Calculated properties

Q: What does spin-polarised G0W0@r2SCAN give for Ca3CoN3 (P63/m) (start: r²SCAN)?
A: The lowest empty d level relative to the conduction band minimum (G0W0 on top of r²SCAN) is 0.00 eV.

Task: estimate the spin-polarised G0W0@r2SCAN result for MoBO3 (R-3c, rhombohedral) (start: r²SCAN).
Answer: lowest empty d level relative to the conduction band minimum (G0W0 on top of r²SCAN) 0.00 eV

Task: estimate the spin-polarised G0W0@r2SCAN result for MoBO4 (I41/amd, tetragonal) (start: r²SCAN).
Answer: lowest empty d level relative to the conduction band minimum (G0W0 on top of r²SCAN) 0.00 eV

Q: What does spin-polarised G0W0@r2SCAN give for Ni7GeO12 (R3) (start: r²SCAN)?
A: The lowest empty d level relative to the conduction band minimum (G0W0 on top of r²SCAN) is 0.00 eV.

Q: What does spin-polarised G0W0@r2SCAN give for TiVO3 (R-3) (start: r²SCAN)?
A: The lowest empty d level relative to the conduction band minimum (G0W0 on top of r²SCAN) is 0.00 eV.